First-principles data

[HSE06 hybrid DFT] MgSc₅Ir₄ (P4/mmm, #123), (110) surface, 4.4 Å film (remark: doubtful): mean density of states in a window of roughly ±0.2 eV centred on EF = 0.502 states/eV per atom
[r2SCAN+SOC] Ca₃Zn₂Ge₄ (C2/m, #12): calculated energy band gap = 0.00 eV
[DFT (PBEsol)] Ga₂SSe₂ (Cm, #8): mean atomic volume = 23.5 Å3/atom
[r2SCAN meta-GGA] LaRh₂GaGe (I4mm, #107), neutral gallium on the germanium site (Ga_Ge), 25-atom cell, from the pure elements: E_form = 0.24 eV
[HSE06 hybrid DFT] Sc₂ZrAlSi (P4/mmm, #123): mean density of states in a window of roughly ±0.4 eV centred on EF = 0.352 states/eV per atom
[r2SCAN meta-GGA] AuCuIn₂Te₄ (I4̄, #82), cadmium incorporated on the indium sublattice (Cd_In) (site 1 of 2), 25% Cd: lattice constant a = 6.315 angstrom, c-axis length = 12.66 angstrom, ⟨d⟩ from the doped site to its 4 NNs = 2.827 angstrom, lattice volume change on a per-atom basis = -0.725 %
[HSE06 hybrid DFT] nickel (Fm3̄m, #225), substitutional arsenic dopant (As_Ni), 1 in 27 (remark: doubtful: it includes the strain energy of another functional's geometry): substitution energy E_sub = -1.78 eV
[PBEsol+DMFT] Ni2In-type FeNiGe (remark: not the ground state): calculated energy band gap = 0.00 eV
[SG4] pyrite-type lead dioxide (Pa3̄, #205), (110) surface, 3.8 Å film (remark: doubtful: it includes the strain energy of another functional's geometry): specific surface energy = 0.65 J/m2
[DFT (PBEsol)] Sr₆Pt₂Pd (P3̄1m, #162), (101̄1) surface, 14.1 Å film: calculated energy band gap = 0.00 eV
[r2SCAN meta-GGA] W4CoCuAl10 (P4/mmm), Mo substituting for W (next to 8 Al and 4 Co), 6.25% Mo: lattice constant a = 3.758 angstrom, c-axis length = 16.38 angstrom, ⟨d⟩ from the doped site to its 12 NNs = 2.700 angstrom, lattice volume change on a per-atom basis = 0.017 %
[GW (G0W0@r2SCAN)] θ-Al2O3 (C2/m), Re substituting for Al (4-fold site), 6.25% Re: calculated largest Eg near the Fermi energy = 3.851 eV, calculated E_LUMO − E_HOMO = 3.851 eV [lab value: undoped Al2O3 (θ, C2/m): band gap 7.4 eV]
[SG4] CdSbO₂Cl (P2₁/m, #11), (110) surface, 6.6 Å film (remark: doubtful: it includes the strain energy of another functional's geometry): specific surface energy = 0.36 J/m2
[SevenNet-l3i5 (machine-learned potential)] Pd4Co3NiGe4 (I-42m): Hill shear modulus = 33.11 GPa, isotropic Young's modulus in the Voigt–Reuss–Hill (VRH) scheme = 93.13 GPa, highest Γ-point phonon frequency of the simulation cell = 282.8 cm^-1, mixing enthalpy with respect to P4/nmm PdNiGe and P4/nmm PdCoGe = -8.777 meV atom⁻¹, VRH Poisson's ratio = 0.406, longitudinal sound velocity vl (polycrystalline) = 4.723 km s⁻¹
[HSE06 hybrid DFT] La₂AlSi, (110) thin film, about 10 Å thick (on the ordered crystal's own axes), with Y for the outermost La: calculated energy band gap = 0.00 eV
[HSE12s] V₂Ru (P3̄m1, #164), (112̄0) surface, 10.3 Å film (remark: doubtful: it includes the strain energy of another functional's geometry): specific surface energy = 3.15 J/m2
[HSE06 hybrid DFT] HfTiCrSi2 (Cmmm) (remark: doubtful: the cell and its end members may not have kept one structure): mixing enthalpy with respect to P4/mbm Hf₂CrSi₂ and P4/mbm Ti₂CrSi₂ = 10.42 meV atom⁻¹
[DFT (PBEsol)] LaFe2Si (R-3m): C12 = 100.9 GPa, C13 = 48.79 GPa, C33 = 155.9 GPa, C44 = 22.43 GPa, maximum site-projected spin moment = 1.335 Bohr magnetons, VRH Poisson's ratio = 0.317
[HSE06 hybrid DFT] CoPt, (101̄0) thin film, about 9 Å thick, with Ni for the outermost Pt: net spin moment = 1.27 μB/atom
[HSEsol] CsYbS₂ (P6₃/mmc, #194), chlorine incorporated on the sulfur sublattice (Cl_S), 1 in 16: mean density of states in a window of roughly ±0.4 eV centred on EF = 0.605 states/eV per atom
[HISS] Fe₂HfF₈ (I4̄2m, #121): net spin moment = 0.73 μB/atom
[r2SCAN+D3(BJ)] CaCu₂Sb₂O₄Se₂ (P1̄, #2): mean density of states in a window of roughly ±0.4 eV centred on EF = 0.343 states/eV per atom
[PET-OMat-S (machine-learned potential)] MnCr₂Se₄ (P1̄, #2), neutral hydrogen in an interstitial position (Hᵢ), 28-atom cell, from the pure elements (remark: doubtful): E_form = 1.28 eV
[r2SCAN meta-GGA] Ag2HgSnS2Te2 (C2): lattice constant a = 13.77 angstrom, lattice constant b = 6.085 angstrom, c-axis length = 6.090 angstrom